Computed values

TiSi₂ (space group Fddd, orthorhombic), freestanding 3.1-nm-thick (111)-oriented thin film, with a the shortest axis and c the longest, 50 atomic layers, both faces Si-terminated and cut 0.28 Å above the next Si layer, 300 K, current along [10-1] by PBEsol on rescaled r²SCAN geometries (remark: not checked against measurements; partly reconstructed from the ideal cut) -> Sharvin conductance per width GSh/W at a Fermi-level offset of -0.2 eV 19.5 G₀/nm, Sharvin conductance per width GSh/W at a Fermi-level offset of -0.1 eV 19.0 G₀/nm, Sharvin conductance per width GSh/W at a Fermi-level offset of +0.1 eV 15.5 G₀/nm, Sharvin conductance per width GSh/W at a Fermi-level offset of +0.2 eV 14.0 G₀/nm